Calculated properties

CH3I adsorbed on Si-terminated HfSi(210) (axes b < c < a) / detailed balance with unit sticking on r2SCAN+rVV10//rev-vdW-DF2 (remark: the same calculation in rev-vdW-DF2 missed its lab check on binding energies) / desorption rate constant at 200 °C, log10(k/s⁻¹): 4.7 / desorption rate constant at 300 °C, log10(k/s⁻¹): 6.5 / desorption rate constant at 400 °C, log10(k/s⁻¹): 7.7
perovskite SrZrO₃ supercell of 8 formula units with 1 Sr replaced by Bi and another 1 by Na, lowest arrangement found, stress-free, space group P1 / r2SCAN+rVV10 (remark: not checked against measurements; functionals give different space groups) / average bond length at the Sr sites: 2.650 Å / length of the shortest bond to any strontium atom: 2.469 Å / effective number of neighbours coordinating strontium: 7.7 / max. Sr displacement from ideal site: 0.26 Å / average bond length at the Bi sites: 2.390 Å / length of the shortest bond to any bismuth atom: 2.274 Å
bare alpha-Al₂O₃ (0001), O atom (bonded to C and Ti, and to Al of the surface; one of 3 alike) of intact adsorbed Ti(OMe)4, coverage 0.73 per nm² / HSE06 ΔSCF on r2SCAN+rVV10 geometries (remark: its lab check passed, but had no case like this) / binding energy Eb of the oxygen 1s level with respect to the vacuum level of the surface without adsorbates (calibrated to one measured line): 537.49 eV / oxygen 1s core-electron binding energy shift (ΔCEBE) from the same level in the substrate: 2.26 eV
tetragonal PbZr₀.₅Ti₀.₅O₃(001) thin film (space group P4mm) with palladium (001) top and bottom electrodes shorted together, 16 cation planes thick, ending in (Zr,Ti)O2 below and PbO above, ordered alloy, fcc Pd strained to fit the film, single domain, polarized toward the top interface, planes counted from the interface that the polarization points away from / r2SCAN+rVV10 (remark: not checked against measurements) / cation–anion polar displacement along the film normal in cation plane 7: 0.37 Å / cation–anion polar displacement along the film normal in cation plane 8: 0.50 Å / cation–anion polar displacement along the film normal in cation plane 9: 0.37 Å / cation–anion polar displacement along the film normal in cation plane 10: 0.50 Å / cation–anion polar displacement along the film normal in cation plane 11: 0.37 Å / cation–anion polar displacement along the film normal in cation plane 12: 0.50 Å
a regular Si-O bond near the interface of Al2O3 on Si(001), 0.0 Å into the Si from interface 1, the upper (001) face of Si against Al2O3, total charge 0, reaction: Si-O + HF → Si-F + H-O / RPBE (remark: one path at one site in one model; not checked against measurements) / EIS relative to neutral site + HF(g): 0.08 eV / TS energy referenced to the separated reactants, neutral site and gas-phase HF: 2.26 eV / relative energy of the final state (zero: separated neutral site and HF gas molecule): 1.43 eV
single Sn atom adsorbed at an A-type, square-microfaceted step of Ir(111) / transition-state theory on PBEsol with r2SCAN+rVV10's prefactor (remark: the same calculation in r2SCAN+rVV10 missed its lab check on barriers; only a scale, as the barrier is under 3 kT) / downhill hop rate across the step edge, per path, 250 °C: 7.7e+10 s⁻¹ / downhill hop rate across the step edge, per path, 400 °C: 1.5e+11 s⁻¹
layered hexagonal (held flat) AlN with Mg on 6.25% of the cation sites and W on 2.08% of the cation sites, stress-free, one quasi-random Al44Mg3WN48 cell / HSE06 on r2SCAN+rVV10 geometries (remark: not checked against measurements) / total energy difference with respect to the wurtzite phase: 170.0 meV per formula unit
S_Cu at the (101)[010] symmetric tilt grain boundary in θ-CuAl₂, one solute atom per 0.92 nm² / DFT (r2SCAN) (remark: not checked against measurements; a lower structure of the clean boundary exists) / free-surface segregation energy from its most stable form, off the lattice sites beside an empty Cu site, in bulk CuAl2 (negative if bound) (solute left where the cleavage finds it): -2.07 eV
a-HfO₂/a-Al₂O₃ stack, O atom (bonded to 3 Al at 1.79 to 2.19 Å and 1 Hf at 2.34 Å; 2.4 Å from the defect's centre; 1.5 Å into the amorphous Al2O3 from the interface) at an O vacancy (charge +2; 0.3 Å into the amorphous Al2O3 from the interface) in a stack / r2SCAN ΔSCF on HSE06 geometries (remark: atoms' shifts narrowly missed their lab check; one small model of the interface; includes a wider rearrangement of the stack; atoms move off their sites; the defect has rebonded away from its first site) / O 1s core-electron binding energy shift (ΔCEBE), zeroed at the interior average of the amorphous Al₂O₃ film without the defect: 0.76 eV
Co (No. 225), in tension along [100], other stresses relaxed / DFT (PBEsol) / σ_true at 1% tensile strain: 2.04 GPa / σ_true at 2.5% tensile strain: 5.12 GPa / σ_true at 5% tensile strain: 9.89 GPa / σ_true at 7.5% tensile strain: 14.5 GPa / σ_true at 10% tensile strain: 19.4 GPa / σ_true at 12.5% tensile strain: 24.5 GPa
ZnO, substitutional Ru impurity at the Zn site (Ru_Zn), charge +2, no free-carrier scattering, averaged over directions / r2SCAN + T-matrix and Boltzmann transport (remark: this method missed its lab check on dopants that give free carriers; the defect's scattering is probably a little low) / phononic thermal conductivity at 300 K with 1 × 10¹⁷ defects per cubic centimeter: 48.0 W m⁻¹ K⁻¹ / κph (T = 300 K, n_def = 1 × 10¹⁸ cm⁻³): 47.0 W m⁻¹ K⁻¹ / 300 K lattice thermal conductivity at a defect density of 1E19 cm-3: 42.3 W m⁻¹ K⁻¹ / phononic thermal conductivity at 300 K with 1 × 10²⁰ defects per cubic centimeter: 27.1 W m⁻¹ K⁻¹ / lattice thermal conductivity at 300 K for a defect concentration of 1 × 10²¹ cm⁻³: 9.86 W m⁻¹ K⁻¹
thermal ALD of TiN on N/Ti-terminated TiN(100) from TiCl4, then NH3, doses: 10 Pa for 2 s then 100 Pa for 10 s, with 5 s purges / a mean-field microkinetic model on r2SCAN+rVV10//rev-vdW-DF2 (worse than guessing on published processes) (remark: this model missed its lab check; the model lacks some of a nitride's states, so a lack of growth may be false; no growth of TiN; that may be false, as this functional puts deposition too far uphill) / net N growth per cycle at 100 °C: 0.00 atoms/nm² / net Ti growth per cycle at 100 °C: 0.00 atoms/nm² / net N growth per cycle at 200 °C: 0.00 atoms/nm² / net Ti growth per cycle at 200 °C: 0.00 atoms/nm² / net N growth per cycle at 300 °C: 0.00 atoms/nm² / net Ti growth per cycle at 300 °C: 0.00 atoms/nm²
initially bare Ge(100), with buckled dimers (p(2×2)), after adsorbing 1.6 I per nm², reaction I(g) → I(surface), 1.28 nm² cell / rev-vdW-DF2//r2SCAN+rVV10 (remark: r2SCAN+rVV10 missed its lab check on metals) / average reaction energy from zero to this coverage: -2.60 eV
gas-phase ligand exchange Ru(CH2CHCH2)2(cod) + SiH3N(CH3)2 → Ru(CH2CHCH2)(N(CH3)2)(cod) + SiH3CH2CHCH2, cod: 1,5-cyclooctadiene / ωB97M-V//ωB97X-D3(BJ) (remark: not checked against measurements) / molar reaction enthalpy ΔrH at T = 298 K: 145.0 kJ/mol / molar Gibbs energy change on reaction at 100 °C and a pressure of 1 bar: 136.3 kJ/mol / molar Gibbs energy change on reaction at 200 °C and a pressure of 1 bar: 134.3 kJ/mol / molar Gibbs energy change on reaction at 300 °C and a pressure of 1 bar: 132.4 kJ/mol / molar Gibbs energy change on reaction at 400 °C and a pressure of 1 bar: 130.4 kJ/mol
MgO, substitutional Re impurity at the Mg site (Re_Mg), net spin 2 μB at charge +1 and 1 μB at charge 0 / HISS / mass-weighted displacement ΔQ between charge states +1 and 0: 1.09 amu^½ Å / maximum ionic displacement between the +1 and 0 charge states: 0.10 Å
NH₂/NH-terminated β-Si₃N₄(0001) (6.0 and 6.0 nm⁻², respectively), reaction N-Ti(NMe2)3* + N2H4 → N-Ti(NMe2)2(NHNH2)* + HNMe2 (co-reactant's ligand exchange; following N-H* + Ti(NMe2)4 → N-Ti(NMe2)3* + HNMe2; the grafted Ti is bonded to one NH of the surface), 1.50 nm² cell / r2SCAN+rVV10 / TS bond length of the new H-N bond: 1.26 Å / TS bond length of the new Ti-N bond: 2.22 Å / TS bond length of the scissile N-H bond: 1.32 Å / TS bond length of the scissile Ti-N bond: 2.19 Å / TS imaginary frequency (lower bound): 1110 1/cm
In at the coincidence interface of Cu(111) with Ti(0001), one solute atom per 0.66 nm², matched at 4:3 surface cells, rotated by 30°, Ti strained by -0.6% and -0.6% / DFT (PBEsol) (remark: the same calculation in r2SCAN missed its lab check; an idealized interface, with no sites tried inside the Ti; the conductor would break within itself first) / Rice-Wang embrittlement energy per solute atom, signed negative for embrittlers and positive for cohesion enhancers, solute ending up on the Ti fracture surface: -0.82 eV
the reaction Rh(C2H4)2(Cp)* → Rh(cyclo[CCHCHCHCH])(C2H4)2* + H* on Rh(211) precovered with 7.9 O per nm², 1.78 nm² cell / harmonic transition-state theory on rev-vdW-DF2 (remark: this method missed its lab check on clean surfaces' barriers; the barrier may be too high, as the path starts above the reactants' lowest state; may be too fast, as any rise to the separated fragments isn't counted) / base-10 logarithm of the reaction probability per incident gas molecule at 300 °C, if not blocked by the layer: -5.7
dissociative ionization of gaseous OsOF₄ into OsOF₃ + F⁺ + 2 e⁻ by electron impact / CCSD(T)//ωB97X-D3(BJ) (remark: not checked against measurements; some of this molecule's thresholds have a large triples correction) / minimum energy thermochemically required for the reaction at 0 K: 20.94 eV
gas-phase dissociation Se(NHMe)(NEtMe) → Se(NHMe) + NEtMe / CCSD(T)//ωB97X-D3(BJ) (remark: not checked against measurements) / bond cleavage energy at 0 K: 1.95 eV
β-Ga2O3 (C2/m), Ca on Ga's site next to Sn on Ga's site, in its lowest form at each charge / hybrid DFT (HSE06) (remark: not checked against measurements) / charge-state transition level (+1/0) referenced to the VBM: 0.48 eV / linear pressure coefficient of ε(+1/0) − E_VBM: -5 meV/GPa / d[EC − ε(+1/0)]/dP: 52 meV/GPa
product complex of the gas-phase abstraction Ir(MeCp)(chd) + O → Ir(cyclo[CH2CHCHCHCHCH])(MeCp) + OH, triplet; chd: 1,3-cyclohexadiene / ωB97X-D3(BJ) / r_C–H (bond cleaved in the reaction): 2.68 Å / bond order (Mayer) of the C–H bond broken on going from reactants to products: 0.00 / distance between the O and H atoms that become bonded in the reaction: 0.97 Å / Mayer bond order (MBO) of the O–H bond created during the reaction: 0.95
N-substituted o-Hf₀.₅Zr₀.₅O₂ (Pca2₁, polar) with N on 3.12% of anion sites and compensating vacancies on 1.56% of O sites, (001) film at -2% biaxial strain, one quasi-random Hf16Zr16O61N2 cell / DFT (LDA) (remark: not checked against measurements) / average low-frequency dielectric constant at constant strain: 21.5 / static dielectric constant normal to the film at fixed strain: 23.1 / ⟨ε∞⟩: 5.43 / εa at fixed strain (static, long axis): 18.9 / strain-clamped static dielectric constant εbb: 22.3 / static dielectric tensor component ε33 at fixed strain, with 3 along the polar axis c: 23.1
Ag₃Sn (No. 59), D0a structure, axes b < c < a, in shear on (010) along [001], other stresses relaxed / DFT (r2SCAN) / strain perpendicular to the slip plane at a shear strain of 1.4%: 0.0 % / strain perpendicular to the slip plane at a shear strain of 3.5%: 0.3 % / strain perpendicular to the slip plane at a shear strain of 7%: 0.8 % / strain perpendicular to the slip plane at a shear strain of 8.8%: 1.1 % / strain perpendicular to the slip plane at a shear strain of 9.6%: 1.3 % / strain perpendicular to the slip plane at a shear strain of 10.5%: 1.5 %
Al3Y (P63/mmc), antisite disorder, long-range order parameter 0.75, where 1 is ordered and 0 random, atoms at rest, averaged over directions / r2SCAN + Kubo-Greenwood on PBEsol geometries (remark: not checked against measurements; the lattice partly rebuilt itself on relaxing) / electrical resistivity in the T → 0 limit: 102 μΩ-cm
OsAl (No. 221), substitutional Ir impurity at the Os site (Ir_Os), rich limits set by the pure elements or spontaneous vacancies, ignoring other compounds / DFT (r2SCAN) (remark: not checked against measurements) / solution energy of Ir under Os-rich conditions, relative to bulk Ir: -1.34 eV / solution energy of Ir under Al-rich conditions, relative to bulk Ir: -2.22 eV
hydroxylated monoclinic ZrO₂(1̄11) slab carrying 2.3 terminal OH groups, 2.3 bridging OH groups and 2.3 H₂O molecules per square nanometer of surface, C atom (in C2H6Ga; bonded to 3 H and Ga; one of 2 alike) of the adsorbed product of the step O-H* + GaMe3 → O-GaMe2* + CH4, coverage 0.75 per nm² / PBEsol ΔSCF on r2SCAN+rVV10 geometries (remark: its lab check passed, but had no case like this; the product may have lower forms) / binding energy Eb of the carbon 1s level with respect to the vacuum level of the surface without adsorbates (calibrated to one measured line): 288.31 eV
regular Si-N bond in the near-interface region between nitrided SiO₂ and the polar faces of 4H-SiC, 0.3 Å into the amorphous SiO2 from interface 1, the Si face, (0001), of 4H-SiC against nitrided SiO2, total charge 0, reaction: Si-N + NH3 → Si-NH2 + H-N / r2SCAN+rVV10 (remark: one path at one site in one model; not checked against measurements) / EIS relative to neutral site + NH₃(g): -0.14 eV / relative energy of the final state (zero: separated neutral site and NH₃ gas molecule): 2.03 eV
4H-SiC (P63mc), Cl on C's site next to Mg on Si's site, in its lowest form at each charge / hybrid DFT (HSE06) (remark: not checked against measurements) / CTL (0/-1) referenced to the valence band edge, cell volume changed hydrostatically by -1.5%: 2.809 eV / CTL (0/-1) referenced to the valence band edge, cell volume changed hydrostatically by +1.5%: 2.764 eV / defect level E(0/-1) − Ev, (001) biaxial strain of -2%: 2.768 eV / defect level E(0/-1) − Ev, (001) biaxial strain of +2%: 2.607 eV / (0/-1) charge transition level above the VBM at -1% strain under uniaxial stress along [100], most favorable defect orientation: 2.720 eV / (0/-1) charge transition level above the VBM at +1% strain under uniaxial stress along [100], most favorable defect orientation: 2.722 eV
gaseous CH3CHF2, name: 1,1-difluoroethane / G0W0@ωB97X-D3(BJ)//ωB97X-D3(BJ) (remark: not checked against measurements) / ionization energy of occupied level 10, counted from the highest, degenerate levels grouped: 22.0 eV / ionization energy of occupied level 11, counted from the highest, degenerate levels grouped: 25.4 eV / ionization energy of occupied level 12, counted from the highest, degenerate levels grouped: 37.4 eV / ionization energy of occupied level 13, counted from the highest, degenerate levels grouped: 38.9 eV
bare AlN(10-10), ordered monolayer of the alcohol C18H38O (R-OH → RO* + H*, R = octadecyl, H* on a surface anion), 4.32 molecules per nm², 2 per cell / rev-vdW-DF2 (remark: this kind of calculation missed its lab check; such tilts were far too large) / mean tilt angle θ of the tails relative to the surface normal: 43 °
non-crystalline In–Ga–Zn oxide with [In]:[Ga]:[Zn] = 2:1:3, Ga atom (bonded to 4 O; 3.72 Å from the defect) at an O vacancy (charge +2; the missing O was bonded to 3 In and 1 Zn; nearest metals In at 2.3 Å, In at 2.3 Å, In at 2.4 Å, Zn at 2.8 Å and Zn at 3.3 Å) / DFT (r2SCAN) (remark: such values missed their lab check; a learned potential made the glass) / ⁷¹Ga NMR quadrupolar coupling parameter C_Q: -11.4 MHz / electric field gradient asymmetry parameter: 0.64